According to PBEsol, BeCu2GeS4 in I-42m has a volume of 16.8 Å³/atom.